Task: estimate the DFT-r2SCAN result for ScCo₄Sb₂ (scandium cobalt antimonide) [P4₂/mnm].
Answer: cell parameter a 7.306 Å, length of lattice vector c 4.106 Å, mass per unit volume 7.943 g/cm³, average nearest-neighbor distance 2.514 Å and smallest interatomic separation 2.383 Å

Task: estimate the DFT-r2SCAN result for a N_Sn center (next to 2 Si and 2 Sn) in ordered Si₀.₅Sn₀.₅ [P1] (1 in 16).
Answer: cell parameter a 4.090 Å, cell parameter along the b axis 7.275 Å, length of lattice vector c 7.291 Å, average bond length at the dopant site (4 nearest neighbors) 2.245 Å and volume change per atom -5.180 %

Q: What does DFT-r2SCAN give for a P_S center (site 3 of 5) in a sheet of ordered Hf₀.₆Ti₀.₄S₂ (1 in 20)?
A: The cell parameter a is 3.552 Å, the cell parameter along the b axis is 15.49 Å, the geometric thickness (center to center of the outermost atoms) is 2.924 Å, the average bond length at the dopant site (3 nearest neighbors) is 2.445 Å and the change in the in-plane area per atom is -0.715 %.

Task: estimate the DFT-r2SCAN result for a Mg_Ti center in intermetallic TiRh₇ [Fm-3m] (1 in 4).
Answer: cell parameter a 7.621 Å, average bond length at the dopant site (12 nearest neighbors) 2.725 Å and volume change per atom 0.144 %